gaseous BeBr (name: beryllium monobromide) was studied in ωB97X-D3(BJ), where its Be–Br interatomic distance equals 1.973 Å.